Calculated properties

With B3LYP-D4/C-PCM, we obtain for the first transition state in the aqueous cleavage of the Ti-O bond of Ti(OH)3-OTi(OH)3 (a cluster model of TiO2) by acetic acid (3 further explicit waters, etchant at 1 mol/L, a path on which the metal first binds the new group; at this point: Ti-O forms) a d(Ti–O) for the bond to the leaving group of 1.950 Å, a magnitude of the imaginary frequency ν‡ of 191 1/cm, a r(Ti–O, forming) of 2.444 Å and an angle between the forming bond and the leaving-group bond of 79 °. With B3LYP-D4/C-PCM, we obtain for intermediate IM2 in the Ti-O bond-breaking reaction of HF2⁻(aq) with the TiO2 model cluster Ti(OH)3-OTi(OH)3 (6 further explicit waters, etchant at 1 mol/L, a path on which the metal first binds the new group; at this point: with the bond whole and a new group other than water on the metal) a d(Ti–O) for the bond to the leaving group of 1.943 Å. Calculations on the first TS of Ti-O cleavage (TiO2 cluster model Ti(OH)3-OTi(OH)3, etching species F⁻, aqueous) (no further explicit waters, etchant at 1 mol/L, a path on which the metal first binds the new group; at this point: Ti-F forms) with B3LYP-D4/C-PCM yield a d(Ti–O) for the bond to the leaving group of 1.815 Å, a magnitude of the imaginary frequency ν‡ of 112 1/cm, a r(Ti–F, forming) of 2.723 Å and an angle between the forming bond and the leaving-group bond of 86 °. With B3LYP-D4/C-PCM, we obtain for the fourth transition state in the aqueous cleavage of the Ti-O bond of Ti(OH)3-OTi(OH)3 (a cluster model of TiO2) by H2O2 (keeping its O-O bond) (3 further explicit waters, etchant at 1 mol/L, a path on which the metal first binds the new group; at this point: Ti-O breaks) a d(Ti–O) for the bond to the leaving group of 2.832 Å and a magnitude of the imaginary frequency ν‡ of 79 1/cm.